An O atom (neighbours Ga at 1.94 Å (which has 5 O), Ga at 1.99 Å (5 O), In at 2.24 Å (5 O), In at 2.30 Å (6 O); 1.74 Å from the defect) at an O vacancy (charge +2; the missing O was bonded to 3 Ga; nearest metals Ga at 1.7 Å, Ga at 2.1 Å, Ga at 2.7 Å, Ga at 2.7 Å and In at 3.3 Å) in amorphous InGaZnO4 cooled from the melt at 3 K/ps (broadened by 1 eV, energy scale aligned to the experimental peak of ZnO) was studied in r2SCAN with a full core hole (remark: such values missed their lab check; a learned potential made the glass; includes a lasting rearrangement of the glass), where its X-ray absorption onset E_onset at the O K edge (0.25 Mb criterion) equals 532.12 eV, its O K-edge XAS centroid (528–548 eV) equals 538.82 eV, its energy of the 1st of 2 peaks in the oxygen K-edge X-ray absorption spectrum equals 533.8 eV and its energy of the 2nd of 2 maxima in the oxygen K-edge X-ray absorption spectrum equals 539.7 eV.